GGA-PBEsol predicts that interstitial Ru next to a vacancy of Al in Ni2Al3 (space group P-3m1) (vacancy on the 1a Al site, in a hole beside the vacant site) (remark: not checked against measurements) has a formation energy relative to that of Ru on Al's site, at the 1a Al site of -0.90 eV, a ΔE$_f$ relative to the most stable Ru site (Ni-rich limit set by E$_f$ = 0 for a native defect) of 2.42 eV, a ΔE$_f$ relative to the most stable Ru site (Al-rich limit set by E$_f$ = 0 for a native defect) of 3.18 eV and a ΔE$_f$ relative to the most stable Ru site (midpoint chemical potentials) of 2.72 eV.